{"formula": "HgBeS2", "sg": "R3m, No. 160", "xc": "DFT-LDA", "harmonic mean of the directional hole effective masses [m_0]": 0.313, "isotropic shear modulus μ (Hill approximation) [GPa]": 30.07, "isotropic Young's modulus in the Voigt–Reuss–Hill (VRH) scheme [GPa]": 79.65, "elastic stiffness constant C11 [GPa]": 100.6, "elastic stiffness constant C12 [GPa]": 46.48}
{"formula": "AlBN2", "sg": "P-4m2", "case": "+3% shear strain between [001] and [100]", "xc": "DFT (PBEsol)", "harmonic mean of the directional hole effective masses [m_0]": 1.295, "isotropic shear modulus μ (Hill approximation) [GPa]": 181.8, "isotropic Young's modulus in the Voigt–Reuss–Hill (VRH) scheme [GPa]": 444.9, "energy relative to the unstrained structure [meV per atom]": 4.568, "shear stress [GPa]": 6.072}